DFT results

Crystal; Symmetry; System; Theory; Surface energy of the most stable (001) termination in the C-rich limit [J/m2]; Work function of the energetically preferred (001) termination in the carbon-rich limit [eV]
VTiC2; R-3m, no. 166; face: (0 0 1), rich: C; r²SCAN; 3.23; 4.60